Calculated properties

CCHCHCC(a) → CHCHCC(a) + C(a) on the molybdenum (111) surface / harmonic transition-state theory on r2SCAN+rVV10//rev-vdW-DF2 (remark: the same calculation in rev-vdW-DF2 missed its lab check on barriers; a much lower path may exist) / log10 of the forward rate constant in s⁻¹ at 200 °C: 0.7 / log10 of the forward rate constant in s⁻¹ at 300 °C: 2.9 / log10 of the forward rate constant in s⁻¹ at 400 °C: 4.4 / log₁₀(k_−1/s⁻¹), reverse step, per site with θ = 1 for each reacting adsorbate, T = 300 °C: 2.2
zinc-blende GaSb [F-43m], interstitial Ru / r2SCAN+rVV10 (remark: the guest may have taken a host atom's site) / Q_Bader(Ru), q = +1: -0.38 e
amorphous Ga-Zn-O with Ga:Zn = 1:2, O vacancy holding one H (charge 0; as H on metal; the missing O was bonded to 1 Ga and 3 Zn; nearest metals Ga at 2.0 Å, Zn at 2.0 Å, Zn at 2.3 Å, Zn at 2.6 Å and Ga at 3.5 Å) / HSE06 (remark: not checked against measurements; a learned potential made the glass) / Eq − ½(E_(q−1) + E_(q+1)) (> 0: charge state q never stable): 0.59 eV
bare non-crystalline HfO2, surface Hf atom (bonded to 6 O; 1.3 Å below the surface's top heavy atom; one of 2 alike) / r2SCAN ΔSCF on r2SCAN+rVV10 geometries (remark: its lab check passed, but had no case like this; one small patch, and a learned potential made the glass; less sure for a transition metal in a compound) / Hf 4f7/2 chemical shift referenced to the substrate's own Hf 4f7/2 line: -0.42 eV / Hf 4f7/2 BE shift from the substrate line (initial-state part only): -0.58 eV / final-state contribution to the Hf 4f7/2 core-level shift relative to the substrate peak: 0.16 eV
C dangling bond (backed by three Si, a C adatom over a second-layer C) near the interface of nitrided SiO2 on the polar faces of 4H-SiC, 0.5 Å into the amorphous SiO2 from interface 1, the Si face, (0001), of 4H-SiC against nitrided SiO2, total charge +1, reaction: C-H + H in a bond of the channel → bare C + H2 / r2SCAN (remark: one path at one site in one model; the bonds that change differ from those named; an end point may not be fully relaxed; the path dips below its end; the same calculation in HSE06 missed its lab check) / ΔE_rxn: -0.04 eV
OH-terminated amorphous SiO2 (4.1 OH nm⁻²), reaction [C2H5O]* + MoCl5 → Cl* + [C2H5O]MoCl4 at a full inhibitor layer of ethanol (bound by EtOH + OH* → C2H5O* + H2O; 3.4 per nm²), 1.45 nm² supercell, gas pressure 10 Pa / transition-state theory on rev-vdW-DF2//r2SCAN+rVV10 (remark: not checked against measurements; one patch of a glass that a learned potential made; the slab has a lower form; with estimated vibrations) / Arrhenius activation energy of the reaction from the adsorbed state at 400 °C: 1.02 eV / base-10 logarithm of the unimolecular rate constant from the adsorbed state in s⁻¹ at 400 °C: 3.5 / log10 kr (reverse reaction, kr in s⁻¹) at 400 °C: 4.0 / log10 of the fraction of impinging molecules that react at 400 °C: -10.0
melt-quenched amorphous InGaZnO4 (quench rate 3 K/ps), O atom (bonded to 3 In and 1 Zn at 1.90 to 2.45 Å), defect-free, melt-quenched sample 7 / HSE06 on r2SCAN geometries (remark: such values missed their lab check; a learned potential made the glass) / ¹⁷O quadrupole coupling constant (C_Q): 3.05 MHz
otherwise H-covered 4H-SiC(0001), reaction CH3* → CH2* + H* (decomposition of an adsorbed fragment; the group's H moves to a surface Si atom that is two bonds from its site) at two neighbouring top atoms (Si-CH3 and bare Si), surface cell area 0.98 nm² / transition-state theory on r2SCAN+rVV10 (remark: this method missed its lab check on barriers) / common logarithm of the reaction rate constant over the barrier (s⁻¹) at T = 1100 °C: 8.4 / common logarithm of the reaction rate constant over the barrier (s⁻¹) at T = 1350 °C: 9.1 / common logarithm of the reaction rate constant over the barrier (s⁻¹) at T = 1600 °C: 9.6
an isolated pair of neutral Y and Rh atoms, lowest electronic state found, relative to the separate atoms / scalar-relativistic ωB97M-V (remark: not checked against measurements) / interaction energy at a separation of 0.7 Å: 861.4 eV / interaction energy at a separation of 0.8 Å: 518.7 eV / interaction energy at a separation of 0.9 Å: 307.9 eV / interaction energy at a separation of 1 Å: 183.2 eV / interaction energy at a separation of 1.1 Å: 109.7 eV / interaction energy at a separation of 1.2 Å: 65.49 eV
Mn substitution for Al at the (112)[1-10] symmetric tilt GB in CuAl2 (θ phase), Al-site substitution, d = 1.1 Å from the GB plane, GB area per solute 0.83 nm² / r2SCAN (remark: not checked against measurements) / E_seg relative to a substitutional site in bulk CuAl2 (negative if bound): -0.37 eV
OH-terminated amorphous Al2O3 (7.2 OH nm⁻²), Mo(CO)6 adsorbed on a full inhibitor layer of acetic acid (bound by AcOH + OH* → C2H3O2* + H2O; 5.4 per nm²), 1.11 nm² supercell, gas pressure 10 Pa / transition-state theory on r2SCAN+rVV10 (remark: not checked against measurements; one patch of a glass that a learned potential made; the reference layer relaxed to a lower form; the slab has a lower form; with estimated vibrations) / log10 of the equilibrium site occupancy (fraction of sites) by the intact molecule at 250 °C, neglecting reactions: -7.9
clean Co(0001) surface, C atom (in C4H10Ga; bonded to 3 H and C; one of 2 alike) of reacted GaEt3 (split into C4H10Ga (on Co) and C2H5 (on Co)), surface coverage 1.19 nm⁻² / RPBE ΔSCF on r2SCAN+rVV10 geometries (remark: not checked against measurements; other products may be lower) / C 1s core-level shift vs. C bonded to 3 H and C in gaseous TEGa (adsorbate-free surface work function added): -1.05 eV
amorphous SiOₓ with x = 1.75 (modelled as Si40O70), reaction Si-O + HF → Si-F + H-O of one molecule with one Si-O bond, lowest found in a search over such bonds / r2SCAN+rVV10 (remark: barely checked against measurements; the glass is a bond-switching model; probably about 0.2 eV too low, to judge by coupled cluster on molecules) / TS energy (relative to the isolated molecule and bare glass): 0.16 eV
free pair of neutral boron and cesium atoms, lowest electronic state found, relative to the separated-atom limit / scalar-relativistic PBE0 (remark: not checked against measurements) / interaction energy at a separation of 1.2 Å: 30.21 eV / interaction energy at a separation of 1.3 Å: 20.08 eV / interaction energy at a separation of 1.4 Å: 13.35 eV / interaction energy at a separation of 1.5 Å: 8.879 eV / interaction energy at a separation of 1.6 Å: 5.865 eV / interaction energy at a separation of 1.8 Å: 2.327 eV
Ge–Ge scission by HF in aqueous media (germanium modeled as the GeF3–GeH3 cluster), 3 additional explicit waters, etchant concentration 1 mol/L, associative mechanism, alternative to the lowest-energy path located / LC-ωPBE-D3(BJ)/SMD//B3LYP-D4 (remark: this method missed its lab check; ωB97M-V's barriers for Ge and SiGe are far above those from measured etch rates) / Gibbs energy of activation at 25 °C taken as the largest increase from the reactants or any preceding minimum: 193.2 kJ mol⁻¹
gaseous BH3(PH3), name: trihydrido(phosphine)boron / binary-encounter-Bethe (BEB) theory on Hartree-Fock orbitals with an ωB97M-V threshold (remark: not checked against measurements) / total ionization cross section at an incident electron energy of 100 eV: 7.63 Å² / total ionization cross section at an incident electron energy of 200 eV: 5.69 Å² / total ionization cross section at an incident electron energy of 500 eV: 3.18 Å² / total ionization cross section at an incident electron energy of 1000 eV: 1.89 Å²